DFT results

Task: estimate the ωB97M-V/SMD//B3LYP-D4 with no outer waters result for the aqueous species HfF2(OH)3(H2O)⁻ (singlet octahedral complex).
Answer: intrinsic atomic orbital charge on Hf 1.73 e, mean intrinsic atomic orbital charge per F ligand -0.64 e, intrinsic atomic orbital charge on the water ligand 0.16 e, mean intrinsic atomic orbital charge per hydroxide ligand -0.54 e and intrinsic atomic orbital charge on the most positive H 0.432 e

Task: estimate the ωB97M-V/SMD//B3LYP-D4 with no outer waters result for aqueous [HfCl3(OH)2(H2O)]⁻ (octahedral, singlet).
Answer: intrinsic atomic orbital charge on Hf 1.40 e, mean intrinsic atomic orbital charge per Cl ligand -0.57 e, mean intrinsic atomic orbital charge per hydroxide ligand -0.44 e, intrinsic atomic orbital charge on the water ligand 0.18 e and intrinsic atomic orbital charge on the most positive H 0.439 e

Q: What does ωB97M-V/SMD//B3LYP-D4 with no outer waters give for the aqueous [HfF7]³⁻ ion (capped trigonal prismatic, singlet)?
A: The intrinsic atomic orbital charge on Hf is 1.84 e and the mean intrinsic atomic orbital charge per F ligand is -0.69 e.

Q: What does ωB97M-V/SMD//B3LYP-D4 with no outer waters give for aqueous [Hf(C2O4)2(H2O)4] (square antiprismatic, singlet, ligand bound by 4 carboxyl O; ligand, in any protonation state: oxalate)?
A: The intrinsic atomic orbital charge on Hf is 1.79 e, the mean intrinsic atomic orbital charge per oxalate ligand is -1.33 e, the mean intrinsic atomic orbital charge per water ligand is 0.22 e and the intrinsic atomic orbital charge on the most positive H is 0.446 e.

Q: What does ωB97M-V/SMD//B3LYP-D4 with no outer waters give for aqueous [Hf(H3SiO4)(OH)4(H2O)]⁻ (octahedral, singlet, ligand bound by 1 O, protonated at O ×3; ligand, in any protonation state: silicate)?
A: The intrinsic atomic orbital charge on Hf is 1.68 e, the intrinsic atomic orbital charge on the H3SiO4 ligand is -0.77 e, the mean intrinsic atomic orbital charge per hydroxide ligand is -0.52 e, the intrinsic atomic orbital charge on the water ligand is 0.17 e and the intrinsic atomic orbital charge on the most positive H is 0.435 e.